Relaxed structures from a DFT study of As on Ge's site next to a vacancy of Ge in Ge (Fd-3m)

They can include metastable forms and reference structures, such as a clean host or a free molecule. Learned potentials proposed many of the starting structures, and made any amorphous part.

A periodic cell (AsGe254, net moment 1 μB), relaxed in r2SCAN:
255
Lattice="-11.352 11.352 11.352 11.352 -11.352 11.352 11.352 11.352 -11.352" pbc="T T T"
Ge 9.939 9.941 -7.098
Ge 7.104 12.775 -7.095
Ge 8.51 5.679 -5.677
Ge 14.189 5.677 -5.676
Ge 5.677 8.518 -5.677
Ge 11.349 8.513 -5.676
Ge 8.525 11.361 -5.676
Ge 5.68 14.19 -5.675
Ge 7.089 4.263 -4.257
Ge 12.77 4.261 -4.256
Ge 4.254 7.098 -4.255
Ge 9.929 7.096 -4.256
Ge 7.1 9.937 -4.255
Ge 4.258 12.769 -4.255
Ge 2.836 2.839 -2.836
Ge 8.509 2.847 -2.84
Ge 14.193 2.843 -2.838
Ge 5.67 5.679 -2.835
Ge 11.349 5.678 -2.836
Ge 2.835 8.516 -2.834
Ge 8.51 8.513 -2.834
Ge 5.676 11.348 -2.832
Ge 2.839 14.186 -2.834
Ge 1.42 1.424 -1.409
Ge 12.77 1.433 -1.413
Ge 18.447 1.419 -1.42
Ge 4.254 4.258 -1.413
Ge 9.93 4.259 -1.417
Ge 15.612 4.262 -1.415
Ge 1.424 7.092 -1.411
Ge 7.089 7.094 -1.412
Ge 12.769 7.095 -1.416
Ge 4.257 9.925 -1.407
Ge 9.932 9.931 -1.418
Ge 1.416 12.764 -1.411
Ge 7.098 12.773 -1.422
Ge 4.258 15.613 -1.424
Ge 8.514 0 0
Ge 19.866 0.001 -0.001
Ge 0.019 2.848 0.029
Ge 5.681 2.828 -0.011
Ge 11.353 2.847 0.005
Ge 17.032 2.839 0.001
Ge 2.842 5.677 0.014
Ge 8.509 5.675 0.004
Ge 14.19 5.679 0.003
Ge 0.012 8.508 0.019
Ge 5.67 8.502 0.021
Ge 11.348 8.513 0.003
Ge 2.841 11.341 0.018
Ge 8.515 11.353 -0.001
Ge 5.679 14.197 -0.007
Ge 2.836 17.029 -0.004
Ge 1.417 -1.417 1.419
Ge 12.771 -1.418 1.418
Ge -1.413 1.423 1.425
Ge 4.28 1.402 1.412
Ge 9.94 1.416 1.415
Ge 15.61 1.417 1.414
Ge 7.099 4.236 1.414
Ge 12.77 4.263 1.425
Ge 9.925 7.094 1.424
Ge 7.092 9.936 1.421
Ge -1.419 12.771 1.419
Ge 4.258 12.781 1.414
Ge 1.412 15.612 1.412
Ge 4.255 18.446 1.418
Ge 1.451 4.267 1.469
Ge -1.345 7.087 1.492
Ge 4.251 7.081 1.457
Ge 1.427 9.912 1.45
Ge 0.015 0.014 2.844
Ge 5.685 -0.024 2.828
Ge 11.356 -0.001 2.838
Ge 17.03 0.001 2.834
Ge -2.822 2.847 2.846
Ge 8.524 2.829 2.832
Ge 14.189 2.837 2.836
Ge 11.348 5.679 2.843
Ge 8.492 8.502 2.843
Ge 0.007 11.349 2.844
Ge 11.345 11.348 2.837
Ge 5.682 11.371 2.831
Ge 2.835 14.195 2.835
Ge -0.017 17.029 2.822
Ge 2.836 19.864 2.836
Ge 2.909 2.835 2.851
Ge 5.66 5.608 2.852
Ge -2.819 8.507 2.851
Ge 2.833 8.473 2.91
Ge 0.131 5.695 2.978
Ge 7.101 1.402 4.234
Ge 4.269 9.95 4.243
Ge 7.096 -4.258 4.258
Ge 18.446 -4.254 4.254
Ge 4.255 -1.422 4.258
Ge 9.935 -1.421 4.254
Ge 15.61 -1.417 4.256
Ge 1.436 1.447 4.269
Ge 12.77 1.421 4.259
Ge -1.386 4.259 4.275
Ge 9.926 4.258 4.259
Ge 15.612 4.255 4.255
Ge -4.248 7.09 4.263
Ge 7.055 7.08 4.262
Ge 12.768 7.098 4.259
Ge -1.399 9.924 4.264
Ge 9.92 9.925 4.256
Ge -4.253 12.769 4.255
Ge 1.423 12.775 4.26
Ge 7.099 12.781 4.255
Ge -1.423 15.613 4.253
Ge 4.258 15.612 4.255
Ge 1.41 18.449 4.25
As 4.134 4.368 4.379
Ge 1.649 7.013 4.548
Ge 5.661 2.835 5.604
Ge 8.517 -5.675 5.677
Ge 5.677 -2.84 5.678
Ge 11.354 -2.839 5.676
Ge 2.839 0 5.675
Ge 8.514 -0.004 5.674
Ge 14.19 0.001 5.677
Ge 11.349 2.839 5.677
Ge 0.056 2.887 5.711
Ge -2.817 5.682 5.683
Ge 8.499 5.676 5.671
Ge 14.191 5.674 5.675
Ge -5.672 8.514 5.672
Ge 0.038 8.498 5.69
Ge 5.6 8.471 5.679
Ge 11.347 8.516 5.679
Ge -2.828 11.348 5.679
Ge 2.834 11.346 5.679
Ge 8.495 11.34 5.673
Ge -5.675 14.189 5.676
Ge -0.001 14.195 5.673
Ge 5.678 14.195 5.679
Ge 3.963 7.011 6.867
Ge 1.544 4.435 6.974
Ge 7.101 -7.092 7.101
Ge 12.768 -7.097 7.097
Ge 4.263 -4.255 7.103
Ge 9.935 -4.256 7.097
Ge 1.42 -1.419 7.093
Ge 7.094 -1.417 7.096
Ge 12.769 -1.416 7.096
Ge -1.395 1.433 7.094
Ge 4.245 1.447 7.078
Ge 9.922 1.424 7.093
Ge -4.248 4.26 7.09
Ge 7.044 4.267 7.062
Ge 12.768 4.255 7.097
Ge -7.093 7.095 7.091
Ge -1.409 7.108 7.112
Ge 9.924 7.092 7.089
Ge -4.256 9.934 7.094
Ge 7.061 9.91 7.086
Ge 1.392 9.963 7.12
Ge -7.097 12.773 7.095
Ge -1.426 12.785 7.095
Ge 4.253 12.775 7.09
Ge 9.924 12.764 7.097
Ge 5.535 5.694 8.383
Ge 8.52 -8.512 8.522
Ge 5.692 -5.675 8.53
Ge 11.354 -5.674 8.519
Ge 2.837 -2.839 8.516
Ge 8.519 -2.838 8.52
Ge 0.001 -0.001 8.513
Ge 5.67 0.014 8.498
Ge 11.348 0.002 8.517
Ge -2.828 2.84 8.509
Ge 8.484 2.848 8.494
Ge 2.802 2.885 8.46
Ge -5.671 5.676 8.508
Ge 0.027 5.661 8.486
Ge 11.346 5.678 8.511
Ge -2.84 8.519 8.516
Ge 2.821 8.499 8.476
Ge 8.493 8.507 8.501
Ge 5.668 11.349 8.507
Ge -5.677 11.351 8.509
Ge -0.013 11.381 8.526
Ge 11.348 11.354 8.518
Ge 4.259 -1.411 9.926
Ge 9.937 -1.422 9.942
Ge 1.42 1.432 9.91
Ge 7.088 1.423 9.927
Ge -1.409 4.26 9.923
Ge 4.239 4.258 9.901
Ge 9.914 4.258 9.917
Ge -4.256 7.094 9.93
Ge 1.401 7.108 9.924
Ge 7.021 7.087 9.859
Ge 12.768 7.096 9.93
Ge -7.093 9.93 9.93
Ge -1.421 9.94 9.935
Ge 4.249 9.924 9.912
Ge 9.922 9.93 9.928
Ge -4.254 12.767 9.925
Ge 9.948 -7.094 9.951
Ge 7.121 -4.255 9.959
Ge 2.838 0.008 11.341
Ge 0.004 2.84 11.342
Ge 5.668 2.846 11.336
Ge 11.343 2.84 11.345
Ge -2.832 5.677 11.345
Ge 2.83 5.681 11.331
Ge 8.47 5.677 11.308
Ge -5.676 8.507 11.348
Ge 5.662 8.507 11.333
Ge 11.345 8.514 11.347
Ge 2.834 11.348 11.341
Ge 8.557 -5.675 11.395
Ge 5.682 -2.834 11.354
Ge 8.515 0.001 11.352
Ge -0.003 8.519 11.354
Ge -8.513 11.348 11.351
Ge 9.906 7.097 12.744
Ge 7.106 -7.093 12.779
Ge 4.259 -4.254 12.772
Ge 1.416 -1.415 12.766
Ge 7.105 -1.421 12.775
Ge -1.417 1.421 12.767
Ge 4.257 1.422 12.762
Ge -4.253 4.26 12.767
Ge 1.423 4.26 12.762
Ge 7.087 4.259 12.76
Ge -1.417 7.095 12.769
Ge 4.25 7.09 12.761
Ge -4.251 9.919 12.764
Ge 7.09 9.931 12.761
Ge 5.681 -5.673 14.192
Ge 2.838 -2.835 14.188
Ge 5.68 0.001 14.188
Ge -2.832 2.845 14.186
Ge 2.836 2.838 14.185
Ge 8.512 2.839 14.186
Ge -5.674 5.678 14.188
Ge 0.005 5.676 14.185
Ge 5.673 5.679 14.185
Ge -2.835 8.507 14.19
Ge 2.841 8.515 14.186
Ge 8.512 8.518 14.183
Ge 4.257 -1.417 15.608
Ge 1.416 1.417 15.607
Ge -1.415 4.261 15.608
Ge 4.258 4.255 15.606
Ge 1.422 7.095 15.606
Ge 2.837 0.001 17.027
Ge -0.006 2.834 17.026
Ge 2.838 5.674 17.027
Ge 1.417 -1.416 18.449
Ge 2.837 -2.839 19.863

A periodic cell (AsGe254, charge -1), relaxed in r2SCAN:
255
Lattice="-11.352 11.352 11.352 11.352 -11.352 11.352 11.352 11.352 -11.352" pbc="T T T"
Ge 12.764 9.935 -9.929
Ge 9.935 9.941 -7.097
Ge 7.111 12.774 -7.093
Ge 8.508 5.679 -5.678
Ge 14.188 5.678 -5.675
Ge 11.349 8.514 -5.676
Ge 8.521 11.354 -5.667
Ge 5.686 14.19 -5.674
Ge 7.086 4.264 -4.256
Ge 12.769 4.261 -4.255
Ge 9.928 7.096 -4.257
Ge 7.094 9.931 -4.257
Ge 4.261 12.77 -4.255
Ge 2.836 2.838 -2.833
Ge 8.506 2.848 -2.839
Ge 14.193 2.844 -2.836
Ge 5.667 5.678 -2.833
Ge 11.349 5.678 -2.836
Ge 2.833 8.516 -2.832
Ge 8.508 8.51 -2.833
Ge 5.676 11.347 -2.831
Ge 11.345 11.346 -2.831
Ge 2.838 14.189 -2.837
Ge 1.418 1.424 -1.404
Ge 12.769 1.435 -1.41
Ge 18.445 1.417 -1.419
Ge 4.252 4.258 -1.409
Ge 9.929 4.26 -1.416
Ge 15.615 4.261 -1.412
Ge 1.424 7.092 -1.406
Ge 7.088 7.094 -1.412
Ge 12.77 7.096 -1.415
Ge 4.257 9.927 -1.408
Ge 9.931 9.927 -1.417
Ge 1.416 12.77 -1.417
Ge 7.099 12.774 -1.424
Ge 4.26 15.616 -1.427
Ge 19.866 0.002 0.002
Ge 5.678 2.828 -0.006
Ge 11.352 2.848 0.008
Ge 17.037 2.841 0.006
Ge 0.022 2.851 0.038
Ge 2.843 5.679 0.021
Ge 8.509 5.675 0.004
Ge 14.191 5.679 0.006
Ge 0.013 8.508 0.026
Ge 5.671 8.503 0.02
Ge 11.346 8.51 0.006
Ge 2.839 11.351 0.01
Ge 8.514 11.352 -0.001
Ge 5.68 14.199 -0.009
Ge 2.836 17.029 -0.006
Ge -1.412 1.423 1.431
Ge 4.274 1.403 1.42
Ge 9.937 1.416 1.418
Ge 15.61 1.414 1.413
Ge 7.098 4.24 1.414
Ge 12.769 4.264 1.428
Ge 9.925 7.094 1.425
Ge 1.432 9.925 1.44
Ge 7.093 9.94 1.42
Ge 12.77 9.928 1.423
Ge -1.42 12.77 1.419
Ge 4.259 12.789 1.408
Ge 1.41 15.613 1.41
Ge 4.255 18.446 1.417
Ge 1.455 4.27 1.481
Ge -1.323 7.08 1.517
Ge 4.254 7.091 1.457
Ge 5.682 -0.027 2.83
Ge 11.356 -0.003 2.836
Ge 17.034 0.003 2.835
Ge 8.517 2.828 2.835
Ge 14.19 2.836 2.837
Ge 11.345 5.678 2.847
Ge 8.491 8.503 2.843
Ge 14.188 8.511 2.843
Ge 0.005 11.349 2.844
Ge 11.344 11.346 2.838
Ge 5.687 11.386 2.827
Ge 2.833 14.196 2.835
Ge -0.022 17.03 2.818
Ge 2.835 19.863 2.836
Ge 0.018 0.017 2.852
Ge 2.903 2.831 2.865
Ge -2.805 2.855 2.86
Ge 5.66 5.611 2.851
Ge -2.813 8.506 2.855
Ge 2.835 8.501 2.897
Ge 0.167 5.701 3.022
Ge 7.091 1.403 4.239
Ge 4.28 9.967 4.23
Ge 1.407 18.448 4.249
Ge 7.096 -4.258 4.258
Ge 4.251 -1.423 4.262
Ge 9.932 -1.422 4.255
Ge 15.61 -1.417 4.255
Ge 12.768 1.42 4.258
Ge 1.42 1.455 4.29
Ge -1.357 4.248 4.303
Ge 9.921 4.258 4.261
Ge 15.614 4.254 4.257
Ge -4.24 7.087 4.268
Ge 7.054 7.088 4.259
Ge 12.768 7.094 4.265
Ge -1.39 9.917 4.271
Ge 9.92 9.926 4.257
Ge -4.252 12.767 4.256
Ge 1.422 12.775 4.26
Ge 7.104 12.789 4.254
Ge -1.426 15.613 4.251
Ge 4.255 15.613 4.258
As 4.137 4.373 4.374
Ge 1.723 7.051 4.572
Ge 5.645 2.832 5.611
Ge 8.519 -5.675 5.677
Ge 5.677 -2.841 5.678
Ge 11.354 -2.839 5.676
Ge 17.024 -2.839 5.677
Ge 2.837 0.002 5.678
Ge 8.509 -0.004 5.675
Ge 14.19 0.002 5.677
Ge 11.345 2.839 5.677
Ge -2.805 5.68 5.686
Ge 8.49 5.678 5.67
Ge 14.191 5.672 5.677
Ge -5.669 8.514 5.671
Ge 0.048 8.492 5.696
Ge 5.604 8.49 5.674
Ge 11.344 8.515 5.681
Ge -2.825 11.345 5.678
Ge 2.836 11.347 5.676
Ge 8.498 11.346 5.674
Ge -5.676 14.188 5.675
Ge -0.002 14.195 5.672
Ge 5.678 14.196 5.68
Ge 0.077 2.895 5.775
Ge 3.928 7.038 6.796
Ge 1.661 4.504 6.875
Ge 7.102 -7.091 7.103
Ge 12.768 -7.097 7.098
Ge 4.264 -4.256 7.106
Ge 9.936 -4.257 7.1
Ge 15.601 -4.256 7.097
Ge 1.417 -1.417 7.097
Ge 7.09 -1.418 7.101
Ge 12.767 -1.416 7.097
Ge -1.396 1.425 7.087
Ge 9.917 1.424 7.095
Ge 4.223 1.454 7.096
Ge -4.238 4.257 7.092
Ge 7.031 4.269 7.058
Ge 12.767 4.256 7.097
Ge -7.09 7.095 7.091
Ge -1.383 7.085 7.124
Ge 9.918 7.092 7.089
Ge -4.25 9.929 7.096
Ge 7.065 9.918 7.08
Ge 1.389 9.97 7.122
Ge -7.097 12.771 7.096
Ge -1.429 12.787 7.096
Ge 4.252 12.775 7.091
Ge 9.927 12.767 7.097
Ge 5.489 5.696 8.349
Ge 8.521 -8.512 8.526
Ge 5.695 -5.674 8.535
Ge 11.355 -5.675 8.523
Ge 2.837 -2.838 8.517
Ge 8.518 -2.837 8.522
Ge 5.662 0.017 8.496
Ge 11.344 0.003 8.518
Ge -2.823 2.833 8.514
Ge 2.737 2.884 8.45
Ge 8.474 2.851 8.491
Ge 0.061 5.595 8.455
Ge -5.666 5.676 8.505
Ge 11.342 5.677 8.51
Ge -2.826 8.508 8.509
Ge 2.811 8.491 8.466
Ge 8.484 8.506 8.5
Ge 14.19 8.512 8.511
Ge -5.674 11.348 8.509
Ge 5.668 11.348 8.507
Ge -0.015 11.386 8.528
Ge 11.346 11.354 8.52
Ge 6.995 7.078 9.837
Ge 4.259 -1.412 9.931
Ge 9.937 -1.424 9.947
Ge 1.426 1.417 9.918
Ge 7.082 1.422 9.926
Ge 4.211 4.244 9.875
Ge -1.402 4.268 9.916
Ge 9.908 4.258 9.915
Ge -4.248 7.092 9.929
Ge 1.387 7.086 9.902
Ge 12.765 7.095 9.929
Ge -7.093 9.93 9.932
Ge -1.42 9.937 9.934
Ge 4.241 9.915 9.902
Ge 9.917 9.927 9.927
Ge -4.256 12.767 9.928
Ge 9.95 -7.094 9.957
Ge 7.129 -4.257 9.968
Ge -0.001 2.832 11.338
Ge 11.338 2.841 11.343
Ge 5.655 2.853 11.323
Ge -2.83 5.667 11.344
Ge 2.827 5.679 11.32
Ge 8.454 5.678 11.296
Ge -5.673 8.504 11.345
Ge 0.002 8.509 11.342
Ge 5.657 8.505 11.327
Ge 11.342 8.515 11.347
Ge 2.835 11.344 11.337
Ge 8.57 -5.673 11.41
Ge 5.683 -2.835 11.356
Ge 2.829 -0.003 11.35
Ge 8.511 0.002 11.351
Ge -8.514 11.347 11.355
Ge -2.838 11.35 11.351
Ge 9.897 7.095 12.737
Ge 7.114 -7.095 12.788
Ge 4.262 -4.255 12.776
Ge 7.109 -1.424 12.778
Ge -1.416 1.422 12.767
Ge 4.255 1.421 12.757
Ge -4.255 4.263 12.768
Ge 1.421 4.256 12.753
Ge 7.078 4.256 12.753
Ge -1.417 7.092 12.763
Ge 4.245 7.087 12.755
Ge -4.251 9.918 12.764
Ge 1.417 9.93 12.765
Ge 7.087 9.928 12.757
Ge 5.685 -5.674 14.195
Ge 5.679 0.002 14.185
Ge -2.83 2.847 14.187
Ge 2.835 2.838 14.181
Ge 8.507 2.841 14.181
Ge -5.676 5.675 14.19
Ge 0.008 5.676 14.18
Ge 5.67 5.679 14.181
Ge -2.833 8.505 14.187
Ge 2.842 8.515 14.183
Ge 8.51 8.518 14.182
Ge 4.259 -1.418 15.608
Ge 1.416 1.417 15.605
Ge -1.412 4.264 15.606
Ge 4.256 4.254 15.604
Ge 1.422 7.096 15.604
Ge 7.09 7.097 15.604
Ge 2.837 0.001 17.027
Ge -0.003 2.835 17.027
Ge 2.836 5.673 17.027
Ge 1.416 -1.416 18.45

A periodic cell (AsGe254, charge -1, net moment 2 μB), relaxed in r2SCAN:
255
Lattice="-11.352 11.352 11.352 11.352 -11.352 11.352 11.352 11.352 -11.352" pbc="T T T"
Ge 8.517 8.522 -8.515
Ge 7.096 7.099 -7.097
Ge 12.767 7.097 -7.096
Ge 9.941 9.947 -7.096
Ge 7.099 12.773 -7.096
Ge 8.513 5.678 -5.677
Ge 14.189 5.675 -5.676
Ge 5.681 8.52 -5.675
Ge 11.352 8.519 -5.674
Ge 8.532 11.372 -5.673
Ge 5.68 14.19 -5.673
Ge 7.092 4.26 -4.257
Ge 12.771 4.255 -4.257
Ge 4.257 7.099 -4.255
Ge 9.932 7.097 -4.256
Ge 7.105 9.943 -4.256
Ge 4.258 12.769 -4.253
Ge 2.836 2.84 -2.835
Ge 5.674 5.677 -2.835
Ge 11.352 5.677 -2.838
Ge 2.836 8.514 -2.833
Ge 8.513 8.517 -2.834
Ge 5.677 11.348 -2.83
Ge 2.837 14.185 -2.832
Ge 1.417 1.423 -1.412
Ge 12.771 1.419 -1.419
Ge 4.254 4.26 -1.413
Ge 9.932 4.257 -1.419
Ge 15.609 4.256 -1.419
Ge 1.421 7.092 -1.41
Ge 7.09 7.096 -1.412
Ge 12.77 7.097 -1.418
Ge 4.257 9.924 -1.405
Ge 9.936 9.94 -1.422
Ge 1.418 12.761 -1.408
Ge 7.101 12.774 -1.422
Ge 4.257 15.609 -1.419
Ge 1.416 18.448 -1.418
Ge 2.838 0.001 0.002
Ge 19.867 0.001 0.001
Ge 0.017 2.847 0.024
Ge 5.682 2.831 -0.012
Ge 11.356 2.839 -0.001
Ge 17.029 2.837 0
Ge 2.839 5.675 0.015
Ge 8.512 5.675 0.001
Ge 14.19 5.678 0
Ge 0.004 8.509 0.015
Ge 5.666 8.497 0.024
Ge 11.348 8.517 0.001
Ge 2.835 11.333 0.021
Ge 8.512 11.351 0.001
Ge 5.677 14.188 0
Ge 2.836 17.027 0
Ge 1.417 -1.412 1.423
Ge 12.771 -1.419 1.419
Ge -1.417 1.424 1.424
Ge 4.274 1.414 1.414
Ge 9.941 1.415 1.415
Ge 15.608 1.416 1.416
Ge 7.1 4.24 1.414
Ge 12.77 4.26 1.421
Ge 9.925 7.096 1.423
Ge 7.09 9.931 1.424
Ge -1.417 12.765 1.422
Ge 4.257 12.766 1.422
Ge 1.415 15.607 1.417
Ge 4.254 18.447 1.421
Ge 1.433 4.271 1.462
Ge -1.383 7.083 1.456
Ge 4.243 7.08 1.462
Ge 1.43 9.896 1.456
Ge 2.836 -2.836 2.84
Ge 0.017 0.024 2.847
Ge 5.682 -0.012 2.831
Ge 11.356 -0.001 2.839
Ge 17.029 0 2.837
Ge -2.83 2.846 2.846
Ge 8.525 2.831 2.831
Ge 14.19 2.837 2.838
Ge 11.349 5.677 2.84
Ge -2.825 8.51 2.844
Ge 8.489 8.497 2.847
Ge 0.004 11.339 2.844
Ge 5.668 11.344 2.846
Ge 11.344 11.348 2.837
Ge -2.838 14.188 2.836
Ge 2.834 14.186 2.839
Ge 8.513 14.188 2.837
Ge -0.007 17.028 2.833
Ge 2.902 2.852 2.852
Ge 5.661 5.611 2.852
Ge 0.073 5.712 2.926
Ge 2.802 8.44 2.926
Ge 7.1 1.414 4.24
Ge 7.092 -4.257 4.26
Ge 12.771 -4.257 4.255
Ge 4.254 -1.414 4.26
Ge 9.932 -1.419 4.257
Ge 15.609 -1.419 4.256
Ge 12.77 1.421 4.26
Ge 1.433 1.462 4.271
Ge -1.395 4.259 4.259
Ge 9.927 4.26 4.26
Ge 15.611 4.257 4.257
Ge -4.248 7.09 4.262
Ge 7.052 7.08 4.271
Ge 12.769 7.099 4.256
Ge -1.402 9.915 4.27
Ge 4.255 9.908 4.259
Ge 9.919 9.924 4.256
Ge -4.254 12.768 4.258
Ge 1.423 12.761 4.262
Ge 7.092 12.766 4.256
Ge -1.42 15.608 4.257
Ge 4.257 15.606 4.257
As 4.133 4.381 4.381
Ge 1.591 6.922 4.514
Ge 5.661 2.852 5.611
Ge 8.513 -5.677 5.678
Ge 14.189 -5.676 5.676
Ge 5.673 -2.835 5.678
Ge 11.352 -2.839 5.677
Ge 2.839 0.015 5.675
Ge 8.512 0.001 5.675
Ge 14.19 0 5.678
Ge 11.349 2.84 5.678
Ge 0.073 2.926 5.712
Ge -2.817 5.68 5.681
Ge 8.499 5.675 5.675
Ge 14.19 5.676 5.676
Ge 5.587 8.44 5.712
Ge -5.673 8.512 5.673
Ge 0.038 8.475 5.663
Ge 11.346 8.514 5.678
Ge -2.831 11.344 5.675
Ge 2.833 11.33 5.681
Ge 8.493 11.333 5.679
Ge -5.676 14.189 5.675
Ge 0.001 14.186 5.673
Ge 5.675 14.186 5.679
Ge 1.592 4.515 6.922
Ge 3.999 6.921 6.922
Ge 7.096 -7.097 7.099
Ge 12.767 -7.096 7.097
Ge 4.257 -4.255 7.099
Ge 9.932 -4.256 7.098
Ge 1.421 -1.41 7.093
Ge 7.09 -1.412 7.097
Ge 12.77 -1.418 7.098
Ge 9.925 1.423 7.097
Ge -1.383 1.456 7.083
Ge 4.243 1.462 7.081
Ge -4.248 4.261 7.09
Ge 7.052 4.271 7.081
Ge 12.769 4.256 7.099
Ge -7.093 7.095 7.095
Ge -1.408 7.109 7.109
Ge 9.923 7.092 7.093
Ge -4.257 9.933 7.095
Ge 1.405 9.921 7.109
Ge 7.058 9.896 7.083
Ge -1.42 12.771 7.095
Ge 4.252 12.761 7.09
Ge 9.922 12.761 7.096
Ge 2.802 2.926 8.441
Ge 5.587 5.712 8.441
Ge 8.517 -8.516 8.522
Ge 5.681 -5.675 8.52
Ge 11.352 -5.674 8.519
Ge 2.836 -2.833 8.514
Ge 8.513 -2.834 8.517
Ge 0.004 0.015 8.51
Ge 5.666 0.024 8.497
Ge 11.348 0.001 8.517
Ge -2.825 2.843 8.51
Ge 8.489 2.847 8.497
Ge -5.673 5.673 8.512
Ge 0.038 5.663 8.475
Ge 11.346 5.678 8.514
Ge -8.515 8.513 8.514
Ge -2.841 8.514 8.514
Ge 2.85 8.475 8.475
Ge 8.498 8.509 8.51
Ge 5.67 11.339 8.51
Ge -5.678 11.351 8.509
Ge -0.001 11.354 8.514
Ge 11.349 11.353 8.518
Ge -2.837 14.191 8.509
Ge 2.84 14.186 8.512
Ge 9.941 -7.096 9.947
Ge 7.104 -4.256 9.943
Ge 4.257 -1.405 9.924
Ge 9.936 -1.422 9.941
Ge 7.09 1.424 9.931
Ge 1.43 1.456 9.896
Ge -1.402 4.269 9.915
Ge 4.255 4.259 9.908
Ge 9.919 4.256 9.924
Ge -4.257 7.095 9.933
Ge 1.405 7.109 9.922
Ge 7.058 7.083 9.897
Ge -7.095 9.933 9.933
Ge -1.42 9.933 9.934
Ge 4.244 9.915 9.915
Ge 9.925 9.93 9.93
Ge -4.253 12.767 9.925
Ge 7.091 12.765 9.93
Ge 5.677 -2.83 11.348
Ge 2.835 0.02 11.334
Ge 0.004 2.843 11.339
Ge 5.668 2.846 11.344
Ge 11.344 2.836 11.348
Ge -2.831 5.675 11.344
Ge 2.833 5.68 11.331
Ge 8.493 5.679 11.334
Ge 5.67 8.51 11.339
Ge -2.836 11.35 11.35
Ge 2.839 11.344 11.344
Ge 8.532 -5.673 11.373
Ge 8.512 0.001 11.351
Ge -5.678 8.509 11.351
Ge -0.001 8.514 11.354
Ge 11.349 8.518 11.353
Ge 7.099 -7.096 12.773
Ge 4.258 -4.253 12.769
Ge 1.418 -1.409 12.761
Ge 7.101 -1.422 12.774
Ge -1.417 1.422 12.765
Ge 4.257 1.421 12.766
Ge -4.254 4.258 12.768
Ge 1.423 4.261 12.761
Ge 7.092 4.256 12.766
Ge -1.42 7.095 12.771
Ge 4.252 7.09 12.761
Ge 9.922 7.096 12.761
Ge -4.253 9.925 12.767
Ge 7.091 9.93 12.765
Ge 5.68 -5.673 14.191
Ge 2.837 -2.832 14.185
Ge 5.677 0 14.188
Ge 2.834 2.838 14.186
Ge -5.676 5.675 14.19
Ge 0.001 5.673 14.186
Ge 5.675 5.679 14.186
Ge -2.837 8.509 14.191
Ge 2.84 8.512 14.186
Ge 4.257 -1.419 15.609
Ge 1.415 1.417 15.607
Ge -1.42 4.257 15.608
Ge 4.257 4.257 15.607
Ge 2.836 0 17.027
Ge -0.007 2.833 17.029
Ge 1.416 -1.418 18.448
Ge 4.254 1.421 18.447
